* (CH3)2NNH2 adsorbed on Rh(111) precovered with 3.0 CH2CHCH2 per nm², 1.01 nm² cell: RPBE//rev-vdW-DF2 (remark: the same calculation in rev-vdW-DF2 missed its lab check on clean surfaces) adsorption energy (negative if bound) 0.92 eV, change in adsorption energy from the clean surface (positive if weaker) 1.28 eV
* MoO2F2 on Si/Mo(110) at an Si precoverage of 10.7 atoms/nm², lateral cell area: 1.12 nm²: rev-vdW-DF2 (remark: this method missed its lab check on clean surfaces; the surface itself rearranges; an adsorbed state may be short-lived) adsorption energy (negative if bound) -2.18 eV
* adsorbed (CH3)2NNH2 on the iridium (111) surface already bearing 1.9 methylcyclopentadienyl groups per square nanometer, lateral cell area: 1.61 nm²: optB88-vdW//rev-vdW-DF2 (remark: the same calculation in rev-vdW-DF2 missed its lab check on clean surfaces) adsorption energy (negative if bound) -1.44 eV
* SiHCl3 adsorbate on tetragonal MoSi2(112) (Si termination) precovered with (CH3)3CN at 2.4 nm⁻², lateral cell area: 1.65 nm²: r²SCAN+rVV10//rev-vdW-DF2 (remark: the same calculation in rev-vdW-DF2 missed its lab check on clean surfaces) adsorption energy (negative if bound) -0.37 eV
* adsorbed HBr on Ge(110):H with every surface Ge site bearing one H, intact molecule, surface coverage 0.74 nm^-2: rev-vdW-DF2//r²SCAN+rVV10 (remark: not checked against measurements) adsorption energy (negative if bound) -0.16 eV
* SiHMe3 adsorbed on hydroxylated monoclinic HfO2(001), with 7.6 bridging OH per nm², intact molecule, surface coverage 0.95 nm^-2: RPBE-D3//r²SCAN+rVV10 (remark: not checked against measurements) adsorption energy (negative if bound) -0.65 eV
* CH3CH(CH3)NC(CH3)NC(CH3)CH3 adsorbed on Al-terminated NiAl(100): RPBE//rev-vdW-DF2 (remark: the same calculation in rev-vdW-DF2 missed its lab check) adsorption energy (negative if bound) -1.77 eV, formation energy (against CH4(g), NH3(g) and H2(g)) 7.54 eV
* N2O adsorbed on CO-precovered Ru(0001) with 9.8 CO per nm², lateral cell area: 1.02 nm²: r²SCAN+rVV10//rev-vdW-DF2 (remark: the same calculation in rev-vdW-DF2 missed its lab check on clean surfaces) adsorption energy (negative if bound) -0.93 eV
* InMe3 adsorbed on GaAs(110), with one OH on each top Ga and one H on each top As, intact molecule, surface coverage 0.74 nm^-2: r²SCAN+rVV10 (remark: not checked against measurements; the surface is metastable, as it has a lower form; at best metastable, as a reacted form is lower in r2SCAN+rVV10) adsorption energy (negative if bound) -1.12 eV
* AlEt3 adsorbed on fluorinated β-Ga2O3(010), with 2.9 terminal F and 8.7 bridging F per nm², coverage 0.73 per nm², intact: RPBE-D3//r²SCAN+rVV10 (remark: not checked against measurements; partly dissociated, with a bond stretched by over 18%; counts from the monomer, though the vapour can be largely dimers; the surface is metastable, as it has a lower form; at best metastable, as a reacted form is lower in r2SCAN+rVV10; a bond of the surface opens) adsorption energy (negative if bound) -2.47 eV
* clean monoclinic ZrO2(-111) substrate after CH3F adsorption, intact molecule, surface coverage 0.75 nm^-2: HSE06-D3//r²SCAN+rVV10 (remark: not checked against measurements) adsorption energy (negative if bound) -0.67 eV
* atomic I adsorbed on Al/Sc-terminated Al3Sc(111) precovered with 6.0 I per nm², 1.16 nm² cell: optB88-vdW//rev-vdW-DF2 (remark: the same calculation in rev-vdW-DF2 missed its lab check on clean surfaces) adsorption energy (negative if bound) -2.21 eV, change in adsorption energy from the clean surface (positive if weaker) 0.85 eV